{"formula": "Rh5Co", "sg": "P4/mmm", "xc": "GGA-PBEsol", "a [Å]": 2.659, "cell parameter along the c axis [Å]": 11.06, "crystallographic density D_x [g/cm^3]": 12.18, "average nearest-neighbor distance [Å]": 2.606, "shortest bond length from Co to its first coordination sphere [Å]": 2.554, "maximum first-shell bond length around cobalt [Å]": 2.659}
{"formula": "Al₂AsSb", "sg": "R3m", "case": "[11-20] axis strained uniaxially by +0.5%", "xc": "r²SCAN", "a [Å]": 4.193, "cell parameter along the c axis [Å]": 20.58, "crystallographic density D_x [g/cm^3]": 3.973, "average nearest-neighbor distance [Å]": 2.519, "shortest bond length from As to its first coordination sphere [Å]": 2.465, "maximum first-shell bond length around arsenic [Å]": 2.537}